When Ca8Fe5Al3O20 (P1, #1) is calculated with r²SCAN+U, the formation energy is -2.79 eV/atom.
We ran r²SCAN+rVV10 on La10Sn3Sb3 (P-62m, #189) and found that its largest atomic moment is 0.42 μB, its magnetisation is 0.14 T, its size of the spin polarisation at Fermi level is 12 % and its lead of parallel spins over the best other order is 18 meV per magnetic atom.
When the MnNi4Zn3(01-18) surface (R-3m, #166) (slab: large) is calculated with learned potential, on a structure that it relaxed and DFT didn't, the adsorption energy of O by a learned potential, on a structure that it relaxed and DFT didn't is -0.60 eV.
When Ti2VN2 (Immm, #71) is calculated with r2SCAN, the theoretical band gap is 0.00 eV.
We ran r2SCAN on Y2Ir3Ge5 (Ibam, #72) and found that its magnetic moment is 0.00 μB/atom.
When the δ-Ni2Si(101) surface (spin-restricted) is calculated with r2SCAN, the work function is 4.95 eV. As measured, Ni2Si (Pnma) has a work function of 4.9 eV.
When La4NiSi5O18 (P1) is calculated with r²SCAN0 (remark: the magnetic order is undecided), the largest atomic moment is 2.02 μB and the magnetisation is 0.06 T.
We ran r2SCAN on ZrZn2Ga (P4/mmm, #123) and found that its formation energy is -0.47 eV/atom.
When Mo6GaGe (Pm-3, #200) is calculated with r2SCAN, the density is 9.91 g/cm³, the energy above competing phases is -10 meV/atom, the cohesive energy is 5.24 eV/atom and the states at Fermi level is 0.50 per eV per atom.
When LaNbO3(TeO3) (P-1, #2) is calculated with r2SCAN, the density is 5.78 g/cm³, the energy above competing phases is -12 meV/atom and the cohesive energy is 5.95 eV/atom.
When ScHfSn (P63/mmc, #194) is calculated with r2SCAN, the largest atomic moment is 0.27 μB, the magnetisation is 0.12 T, the size of the spin polarisation at Fermi level is 18 % and the lead of parallel spins over the best other order is 5 meV per magnetic atom.
When Cu at an interstitial site in MgTa2N4 (Cmcm, #63) is calculated with r2SCAN, the volume that one added Cu atom takes up is 10.7 Å³ and the change of the cell's net moment with one Cu atom added is 0.00 μB.
When HfTa3C4 (Pm-3m) is calculated with r2SCAN, the elongation of the equilibrium shape is 1, the flatness of the equilibrium shape is 1, the mean surface energy of the equilibrium shape is 1.708 J/m² and the formation energy of a 5 nm particle is -0.619 eV per atom.
When InSi2Bi (I-42d, #122) is calculated with r²SCAN+rVV10, the bulk modulus is 54 GPa.
We ran a hydrogen-like model (on r²SCAN+rVV10's band mass) on a Zr substitutional on Bi in Bi2SnS4 (R-3m, #166) (remark: a hydrogen-like estimate) and found that its defect's deepest level by HSE06, from the nearer band edge is 0.00 eV and its Zr's donor level below the conduction-band bottom, by HSE06 is 0.00 eV.
When K2NiF4-type Rb2MgF4 (I4/mmm) is calculated with r2SCAN, the density is 3.98 g/cm³, the energy above competing phases is -9 meV/atom and the cohesive energy is 4.33 eV/atom.
We ran r2SCAN on Na2In2SiS6 (Cc, #9) and found that its electronic permittivity by r2SCAN is 4.16.
We ran r2SCAN on MgTi2O4 (R3m) and found that its density is 4.01 g/cm³, its energy above competing phases is 20 meV/atom, its cohesive energy is 6.30 eV/atom and its states at Fermi level is 0.33 per eV per atom. As measured, MgTi2O4 (spinel, Fd-3m) has a density of 4.05 g/cm³ (pycnometry).
We ran r²SCAN+rVV10 on ordered Hg0.2Zn0.8S (R3m, #160) and found that its holes' distance to the next band at their edge is 0.00 eV, its holes' least distance to the next band, among the states near their edge is 0.00 eV and its distance from the holes' edge to the other spin's is 0.00 eV.
We ran r²SCAN+rVV10 on Ni2CrTe3 (P21/m, #11) and found that its exfoliation energy is 24.9 meV/Å².
When Ni34Mn3O40 (I4/mmm) is calculated with r²SCAN+U, the theoretical band gap is 2.00 eV.
We ran r²SCAN+rVV10 on BiTe2 (C2/m, #12) and found that its volume is 35.3 Å³/atom.
We ran DD-RSH-CAM with spin-orbit coupling on InGaAsP (R3m, #160) and found that its theoretical excess of the least direct gap over the band gap by DD-RSH-CAM is 0.00 eV.
We ran r2SCAN on Cu3PSe2S2 (Pmn21, #31) and found that its magnetic moment is 0.00 μB/atom.